Simulation summary

Nb3Si5As (space group C2) / HSE06 hybrid DFT / mean density of states in a window of roughly ±0.2 eV centred on E_F 0.212 states/eV per atom / isotropic shear modulus μ (Hill approximation) 152.7 GPa / E_Hill 359.8 GPa / ν_VRH 0.178 / speed of sound (longitudinal, polycrystalline) 7.918 km/s / polycrystalline shear wave velocity 4.954 km/s
WRuAg2 (space group I-4m2) / HSE12s / mean density of states in a window of roughly ±0.2 eV centred on E_F 0.431 states/eV per atom / average v_F 3.293 10⁵ m/s
Ni4N (space group Pm-3m), -1.6% biaxial strain in the (001) plane / optB86b-vdW+SOC / mean density of states in a window of roughly ±0.2 eV centred on E_F 1.575 states/eV per atom / maximum site-projected spin moment 0.599 Bohr magnetons / magnitude of the largest atomic orbital magnetic moment 0.087 Bohr magnetons
LiMgPdSn (space group F-43m) / DFT-LDA / mean density of states in a window of roughly ±0.2 eV centred on E_F 0.261 states/eV per atom / average v_F 9.907 10⁵ m/s